DFT results

MgIr2Sn in P4/mmm / r²SCAN / principal component of the electric field gradient at the iridium site: 17.6 ×10²¹ V/m² / η of the EFG at Ir: 0.54
monoclinic Y<sub>4</sub>Pd<sub>3</sub>Pt in Pm / r²SCAN / principal component of the electric field gradient at the platinum site: -18.3 ×10²¹ V/m² / η of the EFG at Pt: 0.70
Mg3IrPd2In3 in P-62m / r²SCAN / principal component of the electric field gradient at the iridium site: 14.6 ×10²¹ V/m² / η of the EFG at Ir: 0.00
hexagonal Mg<sub>3</sub>Rh<sub>2</sub>PtZn<sub>3</sub> in P-62m / r²SCAN / principal component of the electric field gradient at the platinum site: -17.8 ×10²¹ V/m² / η of the EFG at Pt: 0.00
orthorhombic ScNiIrZn in Pmmm / r²SCAN / principal component of the electric field gradient at the iridium site: -19.7 ×10²¹ V/m² / η of the EFG at Ir: 0.30 / Ir quadrupolar coupling magnitude: 388 MHz / highest zero-field quadrupole resonance frequency of the Ir nuclei: 197 MHz
Ni3Pt in P4/mmm / r²SCAN / principal component of the electric field gradient at the platinum site: 7.66 ×10²¹ V/m² / η of the EFG at Pt: 0.00
monoclinic K<sub>2</sub>IrH<sub>2</sub>F<sub>8</sub> in P2<sub>1</sub>/c / r²SCAN / principal component of the electric field gradient at the iridium site: -31.6 ×10²¹ V/m² / η of the EFG at Ir: 0.07
La2Ni4PtGe3 in P-4m2 / r²SCAN / principal component of the electric field gradient at the platinum site: 7.27 ×10²¹ V/m² / η of the EFG at Pt: 0.00
monoclinic MoPd<sub>6</sub>Pt<sub>2</sub> in C2/m / r²SCAN / principal component of the electric field gradient at the platinum site: -8.77 ×10²¹ V/m² / η of the EFG at Pt: 0.37
orthorhombic Eu<sub>3</sub>OsO<sub>7</sub> in Cmcm / r²SCAN / principal component of the electric field gradient at the osmium site: 14.8 ×10²¹ V/m² / η of the EFG at Os: 0.52 / Os quadrupolar coupling magnitude: 307 MHz / highest zero-field quadrupole resonance frequency of the Os nuclei: 160 MHz
monoclinic Ni<sub>3</sub>IrB<sub>2</sub> in C2/m / r²SCAN / principal component of the electric field gradient at the iridium site: 16.6 ×10²¹ V/m² / η of the EFG at Ir: 0.76 / Ir quadrupolar coupling magnitude: 327 MHz / highest zero-field quadrupole resonance frequency of the Ir nuclei: 179 MHz
tetragonal CaIrPtGe<sub>2</sub> in P4/nmm / r²SCAN / principal component of the electric field gradient at the iridium site: 12.1 ×10²¹ V/m² / η of the EFG at Ir: 0.00